Simulation summary

[Boltzmann equation in r2SCAN+rVV10] BaPb4Se5 (space group I4/m), temperature: 300: average frequency-normalised phonon linewidth at room temperature (Boltzmann transport, r2SCAN) = 13.06 %
[Boltzmann equation in r2SCAN] Pb3SeS2 (space group I4/mmm), temperature: 300: average frequency-normalised phonon linewidth at room temperature (Boltzmann transport, r2SCAN) = 29.99 %
[Boltzmann equation in r2SCAN+rVV10] Ag3Sn2Ge3P6 (space group I-43m), temperature: 300: average frequency-normalised phonon linewidth at room temperature (Boltzmann transport, r2SCAN) = 2.34 %
[Boltzmann equation in r2SCAN] delafossite CuAlO2 (space group R-3m), temperature: 300: average frequency-normalised phonon linewidth at room temperature (Boltzmann transport, r2SCAN) = 1.95 %, fraction of the phonon thermal conductivity carried by interband tunneling at room temperature (r2SCAN BTE) = 0.25 %
[Boltzmann equation in r2SCAN] K2LiAsO4 (space group P21/c), temperature: 300: average frequency-normalised phonon linewidth at room temperature (Boltzmann transport, r2SCAN) = 12.70 %
[Boltzmann equation in r2SCAN+rVV10] AgMgAuSiTe4 (space group I-4), temperature: 300: average frequency-normalised phonon linewidth at room temperature (Boltzmann transport, r2SCAN) = 14.66 %
[Boltzmann equation in r2SCAN] Zn3CoS4 (space group I-42m), temperature: 300: average frequency-normalised phonon linewidth at room temperature (Boltzmann transport, r2SCAN) = 1.66 %, fraction of the phonon thermal conductivity carried by interband tunneling at room temperature (r2SCAN BTE) = 0.54 %
[Boltzmann equation in r2SCAN+rVV10] Mg3VS4 (space group Pm-3m), temperature: 300, grain: 20: average frequency-normalised phonon linewidth at room temperature (Boltzmann transport, r2SCAN) = 0.98 %, fraction of the phonon thermal conductivity carried by interband tunneling at room temperature (r2SCAN BTE) = 1.84 %
[Boltzmann equation in r2SCAN] Be2NiO3 (space group P42/mmc), temperature: 300: average frequency-normalised phonon linewidth at room temperature (Boltzmann transport, r2SCAN) = 0.22 %, fraction of the phonon thermal conductivity carried by interband tunneling at room temperature (r2SCAN BTE) = 0.26 %
[Boltzmann equation in r2SCAN] Fr2GeO3 (space group C2/m), temperature: 300: average frequency-normalised phonon linewidth at room temperature (Boltzmann transport, r2SCAN) = 9.05 %
[Boltzmann equation in r2SCAN+rVV10] beta-As2Te3 (space group R-3m), temperature: 300: average frequency-normalised phonon linewidth at room temperature (Boltzmann transport, r2SCAN) = 37.88 %
[Boltzmann equation in r2SCAN+rVV10] VS (space group P63/mmc), temperature: 300: average frequency-normalised phonon linewidth at room temperature (Boltzmann transport, r2SCAN) = 0.79 %, fraction of the phonon thermal conductivity carried by interband tunneling at room temperature (r2SCAN BTE) = 0.50 %